Computed values

According to HSE06 hybrid DFT, a cadmium-on-indium substitution (site 2 of 3) in In5Hf6Sb (Cmmm) (1-in-15 replacement) (remark: doubtful: it includes the strain energy of another functional's geometry) has a substitution energy E_sub of 0.4 eV.
According to HSE06 hybrid DFT, a cobalt-on-rhodium substitution in a sheet of AlRhCl6 (1-in-4 replacement) (remark: doubtful: it includes the strain energy of another functional's geometry) has a substitution energy E_sub of 0.2 eV.
According to HSE06 hybrid DFT, a gallium-on-platinum substitution in PtRb3H5 (P4/mbm) (1-in-4 replacement) (remark: doubtful: two programs disagree under PBEsol) has a substitution energy E_sub of 2.8 eV.
At the PET-OMat-S (machine-learned potential) level, Mg substituting for Zn (8-fold site) in Ru9Zn7Sb8 (Fm-3m) (1 in 7) shows a substitution energy E_sub of 0.2 eV.